{"formula": "Bi4Ba8O3(0 0 1) surface", "sg": "I4/mmm, No. 139", "xc": "DFT (r2SCAN)", "remark": "on the Ba side of (001), O next to Ba, H to Ba and Bi", "r2SCAN H2O* dissociation barrier [eV]": 0.89, "DFT-r2SCAN reaction barrier for H2O dissociation starting from the free molecule and clean surface [eV]": 0.27, "r2SCAN transition-state energy for H2O dissociation [eV]": 0.271}
{"formula": "In4GeS3(0 0 1) surface", "sg": "I4/mmm, No. 139", "xc": "DFT (r2SCAN)", "remark": "on the InS side of (001), next to In", "r2SCAN H2O* dissociation barrier [eV]": 1.35, "DFT-r2SCAN reaction barrier for H2O dissociation starting from the free molecule and clean surface [eV]": 0.81, "adsorption energy ΔE_ads of H2O dissociated into neighboring fragments, calculated with r2SCAN [eV]": -0.47, "r2SCAN transition-state energy for H2O dissociation [eV]": 0.805}
{"formula": "SnGaNb6(1 0 0) surface", "sg": "Pm-3, No. 200", "xc": "DFT (r2SCAN)", "remark": "on the Nb side of (100), O nearest to Nb, H to Ga", "r2SCAN H2O* dissociation barrier [eV]": 0.21, "r2SCAN transition-state energy for H2O dissociation [eV]": -0.653}
{"formula": "InRhSb(1 1 1) surface", "sg": "F-43m, No. 216", "xc": "DFT (r2SCAN)", "remark": "on the In side of (111), O next to In, H to Rh", "r2SCAN H2O* dissociation barrier [eV]": 0.88, "DFT-r2SCAN reaction barrier for H2O dissociation starting from the free molecule and clean surface [eV]": 0.62, "r2SCAN transition-state energy for H2O dissociation [eV]": 0.615}
{"formula": "rock-salt zirconium carbide(1 0 0) surface", "xc": "DFT (r2SCAN)", "remark": "on (100), O next to Zr, H to C and Zr", "r2SCAN H2O* dissociation barrier [eV]": 0.28, "r2SCAN transition-state energy for H2O dissociation [eV]": -0.381}
{"formula": "Rh5Sn3", "sg": "Pbam", "case": "(201) surface", "xc": "DFT (r2SCAN)", "remark": "on (201), next to Rh", "r2SCAN H2O* dissociation barrier [eV]": 0.88, "DFT-r2SCAN reaction barrier for H2O dissociation starting from the free molecule and clean surface [eV]": 0.36, "r2SCAN transition-state energy for H2O dissociation [eV]": 0.364}
{"formula": "Pt3Bi4Te2", "sg": "P31m", "case": "(0001) surface", "xc": "DFT (r2SCAN)", "remark": "on the Bi side of (0001), O nearest to Bi, H to Pt", "r2SCAN H2O* dissociation barrier [eV]": 1.42, "DFT-r2SCAN reaction barrier for H2O dissociation starting from the free molecule and clean surface [eV]": 1.29, "r2SCAN transition-state energy for H2O dissociation [eV]": 1.294}
{"formula": "monoclinic Nb6C5(1 3 1) surface", "sg": "C2/m, No. 12", "xc": "DFT (r2SCAN)", "remark": "on (131), nearest to Nb", "r2SCAN H2O* dissociation barrier [eV]": 0.60, "r2SCAN transition-state energy for H2O dissociation [eV]": -0.065}
{"formula": "AlFe2Tm(0001) surface", "sg": "P6_3/mmc, No. 194", "xc": "DFT (r2SCAN)", "remark": "on (0001), O next to Tm, H to Fe and Tm", "r2SCAN H2O* dissociation barrier [eV]": 0.28, "r2SCAN transition-state energy for H2O dissociation [eV]": -0.73}
{"formula": "Sc2YSbTe3(0 0 1) surface", "sg": "P2_1/m, No. 11", "xc": "DFT (r2SCAN)", "remark": "on (001), O next to Sc and Y, H to Te and Y", "r2SCAN H2O* dissociation barrier [eV]": 0.87}
{"formula": "RhZrGe(2 1 0) surface", "sg": "Pnma, No. 62", "xc": "DFT (r2SCAN)", "remark": "on (210), O next to Zr, H to Rh and Zr", "r2SCAN H2O* dissociation barrier [eV]": 0.53, "r2SCAN transition-state energy for H2O dissociation [eV]": -0.435, "adsorption energy ΔE_ads of H2O dissociated into neighboring fragments, calculated with r2SCAN [eV]": -1.87}
{"formula": "PtNi3(1 0 1) surface", "sg": "Pmmm, No. 47", "xc": "DFT (r2SCAN)", "remark": "on (101), O next to Ni, H to Ni and Pt", "r2SCAN H2O* dissociation barrier [eV]": 0.77, "DFT-r2SCAN reaction barrier for H2O dissociation starting from the free molecule and clean surface [eV]": 0.29, "adsorption energy ΔE_ads of H2O dissociated into neighboring fragments, calculated with r2SCAN [eV]": -0.99, "r2SCAN transition-state energy for H2O dissociation [eV]": 0.286}